Calculated properties

We ran DFT (r2SCAN) on the La-Ni-Bi compound La5Ni2Bi [I4/mcm, no. 140] and found that its field gradient Vzz (Ni) is 1.10 ×10²¹ V/m², its field gradient's asymmetry (Ni) is 0.88, its quadrupole coupling size (Ni) is 4.32 MHz, its highest NQR line (Ni) is 2.42 MHz, its field gradient Vzz (Bi) is -2.64 ×10²¹ V/m² and its field gradient's asymmetry (Bi) is 0.00.
We ran DFT (r2SCAN) on Cu2MnSnSe2S2 [C2] and found that its rms displacement at 298 K (Cu, a) is 0.138 Å, its rms displacement at 298 K (Cu, b) is 0.135 Å, its rms displacement at 298 K (Cu, c) is 0.136 Å, its rms displacement at 298 K (Mn, a) is 0.122 Å, its rms displacement at 298 K (Mn, b) is 0.116 Å and its rms displacement at 298 K (Mn, c) is 0.115 Å.
We ran r2SCAN with spin–orbit coupling on CaFeRhC2 (calcium iron rhodium carbide) [I-4m2, no. 119] and found that its orbital moments (spins along [0.46 0 1], Fe) is 0.006 μB.
We ran DFT (r2SCAN) on VNi2Pt2 [C2/m] and found that its field gradient Vzz (Pt) is -10.1 ×10²¹ V/m² and its field gradient's asymmetry (Pt) is 0.16.
When LaCo2PN [Cmcm, no. 63] is calculated with r2SCAN with spin–orbit coupling, the magnetic anisotropy constant is 0.25 MJ/m³ and the magnetic anisotropy energy is 0.053 meV per magnetic atom.
When La3IrBr3 (lanthanum iridium bromide) [I4132, no. 214] is calculated with r2SCAN+rVV10, the net magnetic moment is 0.00 μB per atom.
We ran r2SCAN+rVV10 on Cu(NO3)2 [P-1, no. 2] and found that its rms displacement along one axis at 298 K (Cu) is 0.108 Å, its rms displacement along one axis at 298 K (N) is 0.102 Å and its rms displacement along one axis at 298 K (O) is 0.120 Å.
When TiV6W5 [Immm] is calculated with DFT (r2SCAN), the bulk modulus is 236 GPa.
When Y2Ru3Si [R-3m] is calculated with DFT (r2SCAN), the mean spins with what they induce (Ru) is 0.46 μB.
We ran DFT (r2SCAN) on CaIrAs [I41md] and found that its field gradient Vzz (Ir) is -20.4 ×10²¹ V/m² and its field gradient's asymmetry (Ir) is 0.82.
We ran DFT (r2SCAN) on the Zr-Fe-Pt-Bi compound Zr2FePtBi2 [I-42d, no. 122] and found that its hole Frohlich coupling is 0.486, its hole polaron binding is 14 meV and its hole polaron mass is 1.7 m_e.
We ran r2SCAN+rVV10 on the 197Au Mössbauer resonance in CsAu3S2 (cesium gold sulfide) [P-3m1, no. 164] and found that its quadrupole splitting (Au) is -5.00 mm/s, its field gradient Vzz (Au) is -47.0 ×10²¹ V/m² and its field gradient's asymmetry (Au) is 0.14.
When a substitutional Al impurity at the Hf site (Al_Hf) in zircon-type HfSiO4 (under the most favorable growth conditions for the defect) is calculated with r2SCAN with HSE06 band edges, the formation energy with Fermi level in mid gap is 1.28 eV.
When LaNi2Ge2 (lanthanum nickel germanide) [I4/mmm, no. 139] is calculated with DFT (r2SCAN), the lowest plasmon is 14.09 eV and the width of hyperbolic range is 0.00 eV.
We ran DFT (r2SCAN) on CrNi5 [Amm2] and found that its states at the Fermi level is 1.31 per eV per atom.
We ran DFT (r2SCAN) on Sc8Cu2Au [C2/m] and found that its field gradient's asymmetry (Cu) is 0.84, its field gradient Vzz (Au) is 10.0 ×10²¹ V/m² and its field gradient's asymmetry (Au) is 0.50.
We ran r2SCAN+rVV10 on HgAs2Cl6 [C2/c, no. 15] and found that its field gradient Vzz (Hg) is -45.4 ×10²¹ V/m², its field gradient's asymmetry (Hg) is 0.00, its quadrupole coupling size (Hg) is 425 MHz and its highest NQR line (Hg) is 212 MHz.
When interstitial Rb (Rb_i) in NASICON-type RbSn2(PO4)3 (under the most favorable growth conditions for the defect) is calculated with r2SCAN with HSE06 band edges, the formation energy with Fermi level at valence band top (charge +1) is -1.19 eV.
We ran DFT (r2SCAN) on the 197Au Mössbauer spectrum of Fe4Rh5Au [P4/mmm] and found that its quadrupole splitting (Au) is 0.25 mm/s, its field gradient Vzz (Au) is 2.39 ×10²¹ V/m² and its field gradient's asymmetry (Au) is 0.00.
When Ag2SnTeS2 [Imm2, no. 44] is calculated with r2SCAN+rVV10 and r2SCAN, the hole polaron mass is 0.34 m_e.
We ran DFT (r2SCAN) on the Ni-Pd compound NiPd5 [Cmmm, no. 65] and found that its plasma frequency is 5.56 eV, its rms Fermi velocity is 4.40 ×10⁵ m/s, its resistivity times mean free path is 9.03 ×10⁻¹⁶ Ω m², its lowest plasma frequency is 5.34 eV, its highest plasma frequency is 5.82 eV and its resistivity times mean free path along best axis is 8.21 ×10⁻¹⁶ Ω m².
We ran HSE06 with spin–orbit coupling on Ca6Ge2NF [Fm-3m, no. 225] and found that its undoped Seebeck coefficient (300 K) is -23 μV/K.
When Mn3Pd12Ge [P4/mmm] is calculated with r2SCAN with spin–orbit coupling, the magnetic anisotropy constant is -0.44 MJ/m³ and the magnetic anisotropy energy is -0.22 meV per magnetic atom.
We ran r2SCAN+rVV10 on the 197Au Mössbauer resonance in AgAuSn2Se4 (silver gold tin selenide) [Fmm2, no. 42] and found that its quadrupole splitting (Au) is -1.82 mm/s, its field gradient Vzz (Au) is -15.8 ×10²¹ V/m² and its field gradient's asymmetry (Au) is 0.75.
When AgBi2RuO6 (silver bismuth ruthenium oxide) [R3, no. 146] is calculated with DFT (r2SCAN), the rms displacement at 298 K (Ag, c) is 0.195 Å, the rms displacement at 298 K (Ag, perpendicular to c) is 0.112 Å, the rms displacement at 298 K (Bi, c) is 0.110 Å, the rms displacement at 298 K (Bi, perpendicular to c) is 0.095 Å, the rms displacement at 298 K (Ru, c) is 0.088 Å and the rms displacement at 298 K (Ru, perpendicular to c) is 0.079 Å.
We ran hybrid DFT (HSE06) on a substitutional Ba impurity at the Si site (Ba_Si) in a-SiN1.333 (remark: this method missed its lab check in oxides; a learned potential made the glass; only 2 of 6 sites gave a value) and found that its standard deviation over sites of the vertical level above valence band (charge -1 to 0) is 1.12 eV.
We ran DFT (r2SCAN) on the 193Ir Mössbauer resonance in Co-Ni-Ir compound Co4Ni15Ir [P4/mmm, no. 123] and found that its quadrupole splitting (Ir) is -0.60 mm/s, its field gradient Vzz (Ir) is -3.88 ×10²¹ V/m² and its field gradient's asymmetry (Ir) is 0.00.
We ran r2SCAN with HSE06 band edges on a substitutional Sn impurity at the Bi site (Sn_Bi) in Bi3InO6 (bismuth indium oxide) [R-3, no. 148] (under the most favorable growth conditions for the defect) and found that its formation energy with Fermi level in mid gap is 0.83 eV.
We ran DFT (r2SCAN) on tetragonal YC2 [I4/mmm] (at 300 K) (remark: metallic, and in good metals electrons carry most of the heat; the lattice part leaves out scattering by electrons, so may be too high) and found that its electronic thermal conductivity by Wiedemann Franz at 300 K is 51 W/(m K), its lattice thermal conductivity (a) is 28 W/(m K), its lattice thermal conductivity (b) is 28 W/(m K) and its lattice thermal conductivity (c) is 76 W/(m K).
When the Hf-Mn-In compound Hf3Mn2In3 [P-62m, no. 189] is calculated with r2SCAN with spin–orbit coupling, the magnetic anisotropy constant is 2.07 MJ/m³, the magnetic anisotropy energy is 1.0 meV per magnetic atom, the magnetic anisotropy field is 15 T, the magnetic hardness parameter is 4.52 and the bound on the energy product is 25 kJ/m³.
We ran DFT (r2SCAN) on the 193Ir Mössbauer resonance in Hf-Rh-Ir-Ga compound HfRhIrGa [I-4m2, no. 119] and found that its quadrupole splitting (Ir) is 1.52 mm/s, its field gradient Vzz (Ir) is 9.85 ×10²¹ V/m² and its field gradient's asymmetry (Ir) is 0.00.
When Ba2Pt6GaSi (barium platinum gallium silicide) [R-3m, no. 166] is calculated with DFT (r2SCAN), the field gradient Vzz (Pt) is 25.2 ×10²¹ V/m² and the field gradient's asymmetry (Pt) is 0.94.